Calculated properties

MoSiC2 [P6_3mc] was studied in optB88-vdW, where its density of states within about 0.2 eV of the Fermi level equals 0.344 states/eV per atom.
Pb3C2Ge [P3m1] (+4.5% uniaxial strain along [0001], other dimensions held) was studied in PW91, where its density of states within about 0.2 eV of the Fermi level equals 0.296 states/eV per atom.
CuAl3 [C2/m] was studied in PBEsol, where its density of states within about 0.2 eV of the Fermi level equals 0.349 states/eV per atom, its mean Fermi velocity equals 11.05 10⁵ m/s, its shear modulus (Hill average) equals 40.05 GPa, its Young's modulus (Hill average) equals 105.9 GPa, its Poisson's ratio (Hill average) equals 0.323 and its longitudinal speed of sound in a polycrystal equals 6.138 km/s.
Mn3Co3Sn2 [P4mm] was studied in PBEsol (remark: not the ground state), where its density of states within about 0.2 eV of the Fermi level equals 1.151 states/eV per atom, its spin polarisation near the Fermi level equals -29.81 % and its largest spin moment on one atom equals 2.630 μB.
Within WC, Y3TiO6 [P-62m] (+2% biaxial strain in the (0001) plane) is found to have a density of states within about 0.2 eV of the Fermi level of 0.425 states/eV per atom, a spin polarisation near the Fermi level of 69.56 % and a largest spin moment on one atom of 0.475 μB.
Within PBEsol, Fe3CoB4 [Pm] (uniaxial [010] strain of -1.2%) is found to have a density of states within about 0.2 eV of the Fermi level of 0.689 states/eV per atom, a spin polarisation near the Fermi level of -73.05 %, a largest spin moment on one atom of 1.217 μB, an energy relative to the unstrained cell of 0.883 meV/atom and a uniaxial stress, positive in tension of -3.366 GPa.
Pd2Si [Fm-3m] (+1.5% biaxial strain in the (001) plane, other dimensions held) was studied in PBEsol, where its density of states within about 0.2 eV of the Fermi level equals 0.563 states/eV per atom, its mean Fermi velocity equals 5.727 10⁵ m/s, its energy relative to the unstrained cell equals 6.535 meV/atom and its mean in-plane stress, positive in tension equals 4.627 GPa.
Ni3Sn3Sb [Cm] (+1.5% (100) biaxial strain, out-of-plane dimension fixed) was studied in PBE, where its density of states within about 0.2 eV of the Fermi level equals 0.483 states/eV per atom, its energy relative to the unstrained cell equals 5.511 meV/atom and its mean in-plane stress, positive in tension equals 3.138 GPa.
A sheet of Y2CNIBr (on the lattice of La2CNIBr) was studied in LDA, where its density of states within about 0.2 eV of the Fermi level equals 0.210 states/eV per atom.
ordered W0.5Mo0.5 [Amm2] (uniaxial [010] strain of +0.75%) was studied in r2SCAN, where its density of states within about 0.2 eV of the Fermi level equals 0.467 states/eV per atom.
Ca2Ag3Ga3 [Pm] ((010) plane strained biaxially by +3%) was studied in PBEsol, where its density of states within about 0.2 eV of the Fermi level equals 0.497 states/eV per atom.
An ultrathin sheet of MnSiS3 (in the ZnSiS3 lattice) was studied in rev-vdW-DF2, where its density of states within about 0.2 eV of the Fermi level equals 0.461 states/eV per atom, its spin polarisation near the Fermi level equals -62.26 % and its largest spin moment on one atom equals 2.743 μB.
Within PBEsol, ruthenium metal (Ru) [Fm-3m] is found to have a density of states within about 0.2 eV of the Fermi level of 1.043 states/eV per atom, a mean Fermi velocity of 6.971 10⁵ m/s, a shear modulus (Hill average) of 197.2 GPa, a Young's modulus (Hill average) of 497.5 GPa, an elastic constant C11 of 518.5 GPa and an elastic constant C12 of 261.8 GPa. Measurements on Ru (P63/mmc) find a shear modulus of 176 GPa and a Young's modulus of 414 GPa (annealed).
Within PBEsol, HfMoN2 [P-6m2] is found to have a density of states within about 0.2 eV of the Fermi level of 0.616 states/eV per atom and a mean Fermi velocity of 2.928 10⁵ m/s.
Within WC, vanadium disilicide (VSi2) [Cmcm] (in the TiSi2 lattice) is found to have a density of states within about 0.2 eV of the Fermi level of 0.618 states/eV per atom.
InS [F-43m] was studied in PBE+D3(BJ), where its density of states within about 0.2 eV of the Fermi level equals 0.581 states/eV per atom, its mean Fermi velocity equals 4.628 10⁵ m/s and its energy relative to the P63/mmc structure equals 307.0 meV/atom.
LiAg2Ga [Fm-3m] (in the LiAg2Al lattice) was studied in LDA, where its density of states within about 0.2 eV of the Fermi level equals 0.259 states/eV per atom and its mean Fermi velocity equals 12.55 10⁵ m/s.
Within PBE, HfZrTi2Si4 [Pmmm] is found to have a density of states within about 0.2 eV of the Fermi level of 0.545 states/eV per atom.
gold (Au) [Fm-3m] was studied in MS2, where its density of states within about 0.2 eV of the Fermi level equals 0.279 states/eV per atom, its mean Fermi velocity equals 13.52 10⁵ m/s, its shear modulus (Hill average) equals 24.59 GPa, its Young's modulus (Hill average) equals 70.57 GPa, its elastic constant C11 equals 198.1 GPa and its elastic constant C12 equals 171.3 GPa. Experiment gives it a shear modulus of 27.9 GPa (polycrystal, cast block, average over directions, torsion), a Young's modulus of 79 GPa (fcc, 293 K, annealed), a C11 of 186 GPa (fcc, single crystal, 298 K) and a C12 of 159 GPa (fcc).
NiAs-type chromium monotelluride (+2.4% (11-20) biaxial strain, out-of-plane dimension fixed) was studied in BLYP, where its density of states within about 0.2 eV of the Fermi level equals 0.704 states/eV per atom, its spin polarisation near the Fermi level equals 35.35 % and its largest spin moment on one atom equals 3.436 μB. Experimentally, unstrained CrTe (NiAs type, P63/mmc) has an ordered moment of 2.45 μB (for Cr).
AuAg2PdIn [R3m] ((0001) plane strained biaxially by -1.2%) was studied in r2SCAN+rVV10, where its density of states within about 0.2 eV of the Fermi level equals 0.290 states/eV per atom.
Ni4HfZrSi4 [Cmmm] (+1% uniaxial strain along [010]) was studied in rSCAN, where its density of states within about 0.2 eV of the Fermi level equals 0.520 states/eV per atom.
Within PBEsol, MgB [P6_3/mmc] is found to have a density of states within about 0.2 eV of the Fermi level of 0.246 states/eV per atom and a mean Fermi velocity of 10.23 10⁵ m/s.
MgRuP2 [R3m] (at a pressure of 1 GPa) was studied in PW91, where its density of states within about 0.2 eV of the Fermi level equals 0.860 states/eV per atom and its mean Fermi velocity equals 3.390 10⁵ m/s.